Simulation summary

We ran MS1 on AgCrTe2(10-10) surface (R-3m) (slab thickness = 5.7 Å) and found that its density of states within about 0.2 eV of the Fermi level is 0.337 states/eV per atom, its spin polarisation near the Fermi level is 42.71 % and its largest spin moment on one atom is 3.892 μB.
When the (100) surface of Ti2NbGe2 (P4/mbm) (13.6 Å film) is calculated with r²SCAN, the density of states within about 0.2 eV of the Fermi level is 0.707 states/eV per atom.
We ran HSE on MgSc6Cu5(010) surface (Cmmm) (slab thickness = 20.8 Å) and found that its density of states within about 0.2 eV of the Fermi level is 0.554 states/eV per atom.
When ordered Tl2S0.5Se0.5 (C2/m) is calculated with GGA-PBEsol, the density of states within about 0.2 eV of the Fermi level is 0.093 states/eV per atom.
When LuMn2Ge2(100) surface (I4/mmm) (slab thickness = 7.7 Å) is calculated with GGA-PBEsol, the density of states within about 0.2 eV of the Fermi level is 0.638 states/eV per atom, the spin polarisation near the Fermi level is -15.87 % and the largest spin moment on one atom is 2.771 μB.
We ran r2SCAN+SOC on the (101) surface of Pt3Ga (I4/mcm) (11.2 Å film) and found that its density of states within about 0.2 eV of the Fermi level is 0.620 states/eV per atom.
We ran r2SCAN+rVV10 on Zr2IrP(010) surface (P2_1/m) (slab thickness = 5.7 Å) and found that its density of states within about 0.2 eV of the Fermi level is 0.840 states/eV per atom.
When Fe2Ir (C2/m) is calculated with HISS, the density of states within about 0.2 eV of the Fermi level is 0.277 states/eV per atom, the spin polarisation near the Fermi level is -21.19 % and the largest spin moment on one atom is 3.338 μB.
When the (001) surface of SrRuPb2O6 (P21/c) (8.3 Å film) is calculated with vdW-DF-cx, the density of states within about 0.2 eV of the Fermi level is 0.361 states/eV per atom, the spin polarisation near the Fermi level is -12.84 % and the largest spin moment on one atom is 0.328 μB.
When VPt4(110) surface (I4/m) (slab thickness = 4.3 Å) is calculated with rMS-RPBEl, the density of states within about 0.2 eV of the Fermi level is 1.514 states/eV per atom.
When HfPtZn (Cmcm) is calculated with r²SCAN, the density of states within about 0.2 eV of the Fermi level is 0.360 states/eV per atom.
When Y2Rh3Si(10-10) surface (P6_3/mmc) (slab thickness = 9.5 Å) is calculated with HSE, the density of states within about 0.2 eV of the Fermi level is 0.465 states/eV per atom.
When Fe3PtNi3(100) surface (I4mm) (slab thickness = 5.1 Å) is calculated with GGA-PBEsol (remark: doubtful: the cells may differ in a second way, such as a distortion that only some of them made, so their differences needn't come from the stated change), the density of states within about 0.2 eV of the Fermi level is 1.109 states/eV per atom and the spin polarisation near the Fermi level is -60.91 %.
We ran r2SCAN+D3(BJ)-ATM on PtV2Te6 (C2/m) and found that its density of states within about 0.2 eV of the Fermi level is 0.623 states/eV per atom, its spin polarisation near the Fermi level is 51.89 % and its largest spin moment on one atom is 1.834 μB.
When NiSn4(100) surface (P4/nbm) (slab thickness = 9.4 Å) is calculated with HSE03, the density of states within about 0.2 eV of the Fermi level is 0.358 states/eV per atom.
When Ag3Cu4(010) surface (Cm) (slab thickness = 6.9 Å) is calculated with GGA-PBEsol, the density of states within about 0.2 eV of the Fermi level is 0.316 states/eV per atom.
We ran r²SCAN on the (010) surface of Pt5NiGe3 (Amm2) (11.5 Å film) and found that its density of states within about 0.2 eV of the Fermi level is 0.350 states/eV per atom.
When ZrInTe(100) surface (I4/mmm) (slab thickness = 6.0 Å) is calculated with HSE12s (remark: doubtful), the density of states within about 0.2 eV of the Fermi level is 0.619 states/eV per atom.
We ran BEEF-vdW on Mg3TiNi4(110) surface (P4/mmm) (slab thickness = 10.5 Å) and found that its density of states within about 0.2 eV of the Fermi level is 0.674 states/eV per atom.
We ran GGA-PBEsol on CrCo4(110) surface (I4/m) (slab thickness = 3.9 Å) (remark: doubtful) and found that its density of states within about 0.2 eV of the Fermi level is 1.503 states/eV per atom, its spin polarisation near the Fermi level is -39.66 % and its largest spin moment on one atom is 1.593 μB.
When YScSi(100) surface (I4/mmm) (slab thickness = 8.3 Å) is calculated with AM05, the density of states within about 0.2 eV of the Fermi level is 1.405 states/eV per atom.
When NiAlGe(110) surface (F-43m) (slab thickness = 5.9 Å) is calculated with SG4, the density of states within about 0.2 eV of the Fermi level is 0.418 states/eV per atom.
When Hf2ZnC (P6_3/mmc) is calculated with r²SCAN, the density of states within about 0.2 eV of the Fermi level is 0.454 states/eV per atom.
When Sc2PdCu2(100) surface (P4/mbm) (slab thickness = 13.7 Å) is calculated with r2SCAN+rVV10, the density of states within about 0.2 eV of the Fermi level is 0.711 states/eV per atom.